Calculated properties

compound & symmetry & system & method & static permittivity \\
\hline
InGaAl3As5 & Imm2 & on the lattice of InGaAl3P5 & r2SCAN & 10.6 \\
Tl3VSe4 & I-43m & - & PBEsol & 23.7 \\